Computed values

ordered HfS1.5Te0.5 [C2/m], ultrathin sheet, 1-layer slab
functional: rVV10
remark: doubtful
ionization potential: 5.14 eV

LaCoSb2 [P4/nmm], (101) surface, 4.0 Å film
functional: HSE03
calculated band gap: 0.00 eV

β-MoGe2 [I4/mmm], (100) surface, 6.6 Å film
functional: DFT (PBEsol)
surface energy: 2.24 J/m2

FeNi5 [P4/mmm], (101) surface plane, film 11.9 angstroms in thickness
functional: DFT (PBEsol)
mean distance to the nearest neighbour: 2.408 Å
distance between the film's outermost nuclei: 10.93 Å
shortest distance between two atoms: 2.343 Å

Bi2InSb3Te9 [P3m1], Cd_Bi (site 1 of 2), 1-in-6 replacement
functional: DFT-LDA
remark: doubtful: it includes the strain energy of another functional's geometry
substitution energy: 0.19 eV

HfPd2Au [P4/mmm], (110) surface, 4.8 Å film
functional: MACE-MPA-0 (machine-learned potential)
surface energy: 1.10 J/m2

Nb2MoCo [Fm-3m], (110) surface plane, film 6.6 angstroms in thickness
functional: optPBE-vdW
density of states within about 0.2 eV of the Fermi level: 1.136 states/eV per atom
spin polarisation near the Fermi level: -0.07 %
largest spin moment on one atom: 1.106 μB

RuBiO4 [P2_1/c]
functional: DFT (PBEsol)
density of states within about 0.4 eV of the Fermi level: 0.597 states/eV per atom

Hf2NbTe6 [C2/m]
functional: r2SCAN+D3(BJ)
density of states within about 0.4 eV of the Fermi level: 0.462 states/eV per atom
shear modulus (Hill average): 16.06 GPa
Young's modulus (Hill average): 40.51 GPa
Poisson's ratio (Hill average): 0.261

Y2Pd6B [P4/mmm], Vac_Pd× (13-fold site), 36-atom supercell, referenced to the pure elements
functional: optB88-vdW
remark: doubtful: it includes the strain energy of another functional's geometry
formation energy: 1.83 eV

ordered Mg1.5Zn0.5Au [P4/mmm], (101) surface plane, film 9.4 angstroms in thickness
functional: r2SCAN meta-GGA
work function: 3.90 eV

YSc2Al6 [P6/mmm], (10-10) surface, 6.7 Å film
functional: r2SCAN+SOC
work function: 4.44 eV